1. K3Ca2SbO6 (C2/m): r²SCAN + SOC r2SCAN gap with the coupling 3.48 eV
2. C12H8N4S4Zn (C2/c): r²SCAN + SOC r2SCAN gap with the coupling 2.96 eV